Calculated properties

TASK run on substitutional C on an O site with added H near the amorphous Al2O3/amorphous InGaZnO4 interface, 1.2 Å from interface 1 on the amorphous InGaZnO4 side (remark: one site in one model; shallow levels aren't counted; the passivant doesn't stay bonded at the defect; includes a wider rearrangement of the stack; its depth differs with its charge) finished: stable charge state at the VBM of amorphous InGaZnO4 = 7 e, stable charge state with the Fermi level at the conduction band minimum of a-InGaZnO4 = -1 e
DD-r2SCAN + one-dimensional multiphonon theory with HSE06 coupling run on tetragonal strontium titanate, mercury incorporated on the titanium sublattice (HgTi), total magnetic moment 1 μB for q = -1 and 0 μB for q = -2 (remark: one charge is never the lowest (negative U); the carrier changes its orbital on the way; depends on the cell's size; may include a distortion of the host itself; from an extrapolated curve; other routes probably dominate; such values missed their lab check badly, and real capture can be far faster) finished: hole capture cross section by direct multiphonon emission at 300 K for the defect in charge state -2 = 4.5e-15 cm²
PBE0-D3(BJ)//ωB97X-D3(BJ) run on gaseous Cr(CO)4(SMe2), name: tetracarbonyl(dimethyl sulfide)chromium (remark: not checked against measurements; the double hybrid and the other functionals disagree; a ground state's spin is unsure) finished: first adiabatic ionization energy = 7.00 eV
r2SCAN+rVV10 run on polar o-HfO2 with 6.25% of the cations replaced by Sc and 1.56% of the O sites left vacant as compensation, biaxially strained (+3%) (111) film, single Hf30Sc2O63 SQS, coherent polarization reversal by exchange of the polar and nonpolar spacer layers (remark: not checked against measurements) finished: barrier height for polarization switching = 52.1 meV per formula unit, energy of the switched state relative to the initial state, with the dopant sites unchanged = 0.0 meV per formula unit, spontaneous polarization Ps (half the switched charge along c) = 39.6 μC/cm², out-of-plane spontaneous polarization = 22.2 μC/cm²
DFT-r2SCAN run on Mo2C (dimolybdenum carbide) [Pbcn], ζ-Fe2N prototype, lattice axes ordered a < c < b, tensile loading along [001], transverse and shear stresses relaxed (remark: past the first instability in r2SCAN) finished: min. Mo-C distance at max. stress (neighbors defined at zero strain) = 2.11 Å, maximum Mo–C bond length at peak stress (bonds as defined in the unstrained crystal) = 2.36 Å
DFT-r2SCAN run on O monovacancy near the interface of Al2O3-capped, In-terminated InP(001), 3.5 Å into the amorphous Al2O3 from interface 1, the upper cation-terminated (001) face of InP against Al2O3, at a site bonded to 3 Al, Fermi level at the VBM of InP, against O2 molecules (remark: one site in one model; includes a wider rearrangement of the stack; a lower structure may be missing; not checked against measurements) finished: E_form(q = +2) = 4.24 eV
RPBE//rev-vdW-DF2 run on reaction Ir(EtCp)(cod)* → Ir(EtCp)* + cod* on Ir(211) precovered with 1.1 (EtCp) per nm², 1.82 nm² cell, cod: 1,5-cyclooctadiene (remark: the layer rearranges into a higher form than its reference, and a lower one may exist; close to its periodic image, so may depend on the cell's size; the search may have missed a lower arrangement of the layer; the clean surface was searched harder than the layer; only an estimate, as no saddle converged) finished: transition-state energy relative to that on the clean surface, both referenced to the gas phase = 1.04 eV
RPBE//rev-vdW-DF2 run on reaction ZrCl4(g) + 5 [Al(CH3)2Cl]2(g) → ZrAl3(s) + 7 Al(CH3)Cl2(g) + 13 CH3(g) (remark: this method missed its lab check, putting depositions too far uphill) finished: ΔE_elec of reaction = 26.63 eV, Gibbs free energy change at 200 °C for gaseous reactants and products each at 1 bar = 15.16 eV, Gibbs free energy change at 300 °C for gaseous reactants and products each at 1 bar = 13.09 eV, Gibbs free energy change at 400 °C for gaseous reactants and products each at 1 bar = 11.04 eV
HSE06-D3(BJ)//r2SCAN+rVV10 with a CCSD(T) cluster correction run on (101) face of α-cristobalite (SiO2) bearing 4.9 single silanols (≡Si–OH) per square nanometre, reaction O-H* + BCl3 + NH3 → O-BCl2* + NH3·HCl (first ligand exchange), cell area 1.63 nm² (remark: r2SCAN+rVV10 missed its lab check on barriers; a higher saddle may lie on the way; the saddle covers only a later part of the step) finished: E_act, referenced to the start of the path = 0.22 eV, barrier height measured from the separated reactants = -2.19 eV
HSE06 ΔSCF on r2SCAN+rVV10 geometries run on hydroxylated cubic bixbyite In2O3(111) (3.4 bridging OH/nm²), C atom (in C2H3O2; bonded to 3 H and C) of the adsorbed product of the step OH* + AcOH → OAc* + H2O, coverage = 0.56/nm2 (remark: not checked against measurements; the product may have lower forms) finished: C 1s core-electron binding energy shift (ΔCEBE) relative to C bound to 3 H and C in an isolated AcOH molecule = -1.71 eV
PBEsol on HSE06 geometries run on hexagonal gallium nitride, phosphorus incorporated on the nitrogen sublattice complexed with fluorine incorporated on the nitrogen sublattice (PN–FN), charge +1, spin 1/2, about C1 symmetry, nucleus: P with 4 Ga at 2.22 to 2.25 Å, part of the defect, 2.23 Å from the atom with the most spin (remark: this charge is never the stable one) finished: atomic spin population (Voronoi partitioning) = 0.029 electrons
RPBE//rev-vdW-DF2 run on CF2O(a) → CFO(a) + F(a) on the Pt(111) facet (remark: the reactant is unbound in this method, so this means little) finished: Ea from the adsorbed reactant = 0.92 eV
DFT (LDA) run on Mg/Zr co-doped rocksalt Al0.75Sc0.25N with 8.33% Mg and 8.33% Zr on the cation sites, no applied stress, one SQS realization with cell contents Al28Sc12Zr4Mg4N48 (remark: the same calculation in HSE06 missed its lab check) finished: calculated band-gap energy (counting any defect levels) = 1.01 eV
PBEsol on HSE06 geometries run on w-aluminum nitride, magnesium incorporated on the aluminum sublattice complexed with carbon incorporated on the nitrogen sublattice (MgAl–CN), charge +1, spin 1/2, about C1 symmetry, nucleus: N with 1 C at 1.59 Å and 3 Al at 1.83 to 1.99 Å, 1.59 Å from the atom with the most spin (remark: this charge is never the stable one) finished: isotropic hyperfine parameter A_iso of ¹⁴N = 0.74 MHz, dipolar hyperfine coupling T of ¹⁴N (A∥ = A_iso + 2T) = 5.27 MHz, ¹⁴N nuclear quadrupole coupling constant = 4.01 MHz, atomic spin population (Voronoi partitioning) = 0.094 electrons
harmonic transition-state theory on rev-vdW-DF2 run on *Al(CH3)2 + *RuCl4 → *Al(CH3)2Cl + *RuCl3 on the mixed Al/Ru-terminated RuAl(110) surface (remark: this method missed its lab check on barriers) finished: base-10 logarithm of the per-site forward rate constant in s⁻¹ at 200 °C and unit coverages = 6.6, base-10 logarithm of the per-site forward rate constant in s⁻¹ at 300 °C and unit coverages = 7.7, base-10 logarithm of the per-site forward rate constant in s⁻¹ at 400 °C and unit coverages = 8.4, log10 of the backward rate constant in site⁻¹ s⁻¹ at 300 °C and unit coverages = 10.7
DFT-r2SCAN run on NiSi2 (nickel disilicide) [Fm-3m], platinum incorporated on the silicon sublattice (PtSi) (remark: not checked against measurements; may not be converged with the cell's size) finished: heat of solution of platinum (references: bulk Pt and bulk Si) = -1.37 eV
DFT-r2SCAN run on VSi2 [P6222], C migration by the interstitial mechanism, at the highest saddle for diffusion in three dimensions, C next to 2 Si and 2 V finished: shortest C-Si interatomic distance = 1.81 Å, shortest C-V interatomic distance = 1.82 Å, shortest distance from C to any Si site of the undistorted host lattice = 1.49 Å, jump length of C = 1.43 Å
DFT-r2SCAN run on BeO (beryllium oxide) [P6_3mc], wurtzite, uniaxial tension along [0001], all other stress components relaxed finished: small-strain Young's modulus = 466 GPa
PBEsol on HSE06 geometries run on baddeleyite (zirconia), lanthanum incorporated on the zirconium sublattice complexed with aluminum incorporated on the zirconium sublattice (LaZr–AlZr), charge -1, spin 1/2, about C1 symmetry, nucleus: Zr with 7 O at 2.03 to 2.36 Å, 2.15 Å from the atom with the most spin (remark: this charge is never the stable one; the isotropic part lacks core polarization) finished: ⁹¹Zr anisotropic hyperfine coupling constant b (A∥ = a + 2b) = -0.51 MHz
PBEsol on r2SCAN+rVV10 geometries run on unsupported (210) thin film of brookite-phase TiO2 with 4 cation layers, indexed with a = 9.2 Å, b = 5.4 Å, c = 5.1 Å, coverage of 4 H2O per 73 Å² on each surface (remark: not checked against measurements; sensitive to the arrangement of H) finished: vacuum-level difference ΔE_vac between the two sides (absolute value) = 0.38 eV
rev-vdW-DF2 run on parallel bilayer WS2 on the sliding pathway with initial state AbA BcB and final state AbA CaC, +1% equibiaxial strain, bottom-up stacking notation, uppercase anions (remark: not checked against measurements; this method probably binds layers somewhat too strongly) finished: Eb = 22.08 meV/Å², barrier height along the sliding path = 15.94 meV per unit cell, lateral sliding barrier divided by the in-plane cell area = 1.796 meV/Å²
RPBE run on supported In_3 cluster on the θ-TaN(0001) surface with a complete NH layer in the next N positions, lowest-energy isomer identified, without surface reaction (remark: the same calculation in r2SCAN+rVV10 missed its lab check; an idealized termination) finished: per-atom dissociation energy of the supported cluster into isolated adatoms = -0.19 eV, energy required to detach a single atom from the cluster onto the bare surface as an isolated adatom = -0.30 eV, Eb/n relative to isolated gas-phase atoms (positive = bound) = 0.99 eV
rev-vdW-DF2//r2SCAN+rVV10 run on Si(100)-(2×1), with one H on each dimer atom, reaction Si-H* + InMe2(dmp) → Si-InMe(dmp)* + CH4 (ligand exchange on a hydrogen-ended surface; dmp = 3-dimethylaminopropyl), 1.18 nm² cell (remark: not checked against measurements; includes a rearrangement after desorption) finished: energy cost of releasing the product molecule from the surface into the gas phase = -0.11 eV
DFT-r2SCAN run on germanium at the Σ5 (310)[001] symmetric tilt grain boundary in fcc rhodium, ground-state solute position, one solute per 0.91 nm² of boundary finished: shortest Ge-Rh distance from the solute = 2.41 Å, Bader charge on the Ge solute atom = 0.40 e, germanium solute atomic volume from Voronoi analysis = 13.9 Å³
r2SCAN on r2SCAN+rVV10 geometries run on (100)-oriented Si0.5Ge0.5 in the 2×1 dimer reconstruction with one chemisorbed H at every dimer atom, Ta atom (bonded to H and 5 Cl) of intact adsorbed TaCl5, coverage = 0.82/nm2 (remark: one random arrangement of the alloy) finished: Ta Bader charge (ground state) = 2.47 e
DFT-PBEsol run on HfO2(-111) (monoclinic, hydroxylated, terminal OH 2.3/nm², bridging OH 2.3/nm²), band of the Hf-O stretch of OH bonded to two Hf (mixed with the Hf-F stretch of F bonded to Hf and W; the higher in wavenumber of 2 such; one mode per cell) at the reacting site after the step O-H* + WF6 → O-WF5* + HF, 1.3 nm² surface cell (remark: other bonds also changed, which the equation doesn't show; the product may have lower forms) finished: mean internuclear distance r of the bonds taking part in the stretch = 2.084 Å
r2SCAN on HSE06 geometries run on Si2N2O [Cmc21], B on Si's site next to O on N's site, charge -1, spin 1/2, about C1 symmetry, nucleus: Si with 1 O at 1.64 Å, 3 N at 1.71 to 1.78 Å and 1 B at 2.27 Å, 2.27 Å from the atom with the most spin (remark: this charge is never the stable one) finished: atomic spin population (Voronoi partitioning) = 0.110 electrons
PBE0-D3(BJ)//ωB97X-D3(BJ) run on the gas-phase dissociative ionization e⁻ + SeCl(NiPr2) → Se(NiPr2)⁺ + Cl + 2 e⁻ (remark: not checked against measurements) finished: minimum energy thermochemically required for the reaction at 0 K = 9.89 eV
DFT-PBEsol run on C diffusion along the Σ3 (110) twist grain boundary in bcc Mo (remark: the same calculation in r2SCAN missed its lab check) finished: sum of migration energy along [1-12] and any defect formation energy = 1.91 eV, sum of migration energy along [1-1-1] and any defect formation energy = 2.11 eV, minimum activation energy over directions, referenced to bulk diffusion = 0.57 eV, activation energy in the easiest direction minus the bulk value, plus the segregation energy = -0.68 eV
PBEsol on rescaled r2SCAN geometries run on VC (vanadium carbide) [Fm-3m], F bound to the V vacancy, F in a V vacancy surrounded by 5 V and 10 C, C host atoms displaced from ideal sites, vacancy creation included, F supplied from F2 gas, removed V to pure V (remark: not checked against measurements; run without spin, though r2SCAN would give the crystal moments) finished: energy of solution ΔE_sol (ZPE not included) = 1.09 eV, ΔE_sol (with r2SCAN ZPE correction) = 1.11 eV
RPBE//r2SCAN+rVV10 run on a-Si3N4 (NH2 areal density = 4.3 nm⁻², NH areal density = 4.3 nm⁻²), etch step (*N)SiF3 + HF(g) → *NH + SiF4(g) (HF breaking the last Si-N back bond; once the site has reacted with 2 HF), four-coordinate Si site, Si-F = 1.57/1.58/1.59 Å and Si-N = 1.68 Å in the initial state, 1.68 Å bond dissociates, 1.16 nm² periodic cell (remark: r2SCAN+rVV10 missed its lab check on barriers; a higher saddle may lie on the way; its edge-sharing tetrahedra may be unusually reactive; one patch of a glass that a learned potential made; one site of one small amorphous model; the reference surface relaxed to a lower form; the surface is metastable, as it has a lower form) finished: activation energy from the adsorbed state = 1.89 eV, energy of the transition state with respect to the infinitely separated reactants = 1.43 eV, Ea,rev (from adsorbed products) = 2.54 eV
r2SCAN with HSE06 band edges run on Al7BN8 [Cm], Re on Al's site, an ordered alloy, on the 4b site with 4 N neighbours at a mean 1.90 Å (remark: spin-orbit coupling matters here, and is left out; less sure for a partly filled d or f shell; an unsure finite-size correction; the host's gap may be too narrow) finished: (4+/3+) level relative to the valence band maximum = 0.67 eV, (4+/3+) level's depth below the conduction band minimum = 4.41 eV, (3+/2+) level relative to the valence band maximum = 1.51 eV, (3+/2+) level's depth below the conduction band minimum = 3.58 eV